Calculated properties

PET-MAD corrected by r2SCAN run on orthorhombic InVO₄, temperature: 800 finished: spread in axial thermal expansivity (largest minus smallest) from 300 to 800 K, by molecular dynamics with an interatomic potential corrected by density functional theory = 6.4 ppm/°C
PET-MAD corrected by r2SCAN run on BeV2O6 in P-1, temperature: 800 finished: spread in axial thermal expansivity (largest minus smallest) from 300 to 800 K, by molecular dynamics with an interatomic potential corrected by density functional theory = 2.4 ppm/°C